bare TiO2 anatase (101) surface, Al atom (in CH3Al; bonded to C, and to 3 O of the surface) of the adsorbed product of the step AlMe2* → AlMe* + Me* (earlier: AlMe3 monomer dissociates at its bond to Me), adsorption density 0.86 nm⁻² by r²SCAN+rVV10 (remark: the product may have lower forms) → Al–C bond length 1.95 Å, minimum Al–O bond distance to the substrate 1.78 Å, Al-O bond length to surface (max) 1.86 Å, vertical position with respect to the top non-H surface atom prior to adsorption 0.5 Å